Within RPBE, N diffusion along the Σ = 5 symmetrical [001] tilt boundary on the (310) plane in body-centred cubic Mo (remark: the same calculation in r2SCAN missed its lab check) is found to have an energy penalty for substitutional occupancy by N relative to its most stable state there of 1.85 eV and a relative energy of interstitial N, referenced to the most stable N state there of 0.00 eV.